La(C2H6O7P2)(H2O)6⁺ (aq), square antiprismatic, singlet, ligand bound by 2 phosphoryl O, protonated at alcohol O and phosphoryl O ×2; ligand, in any protonation state: 1-hydroxyethane-1,1-diphosphonate | B3LYP-D4/C-PCM with no outer waters | shortest bond length from La to the ligand's phosphoryl O 2.477 Å | longest bond length from La to the ligand's phosphoryl O 2.489 Å | r_min(La–O_water) 2.651 Å | longest La–water bond distance 2.664 Å